Simulation summary

HSE06 hybrid DFT gives BaCa₂Bi₂ in P3̄m1, No. 164 (remark: doubtful: the cell and its end members may not have kept one structure) an excess enthalpy over a mechanical mixture of P3̄m1 Ba₃Bi₂ and P3̄m1 Ca₃Bi₂ of -65.49 meV atom⁻¹.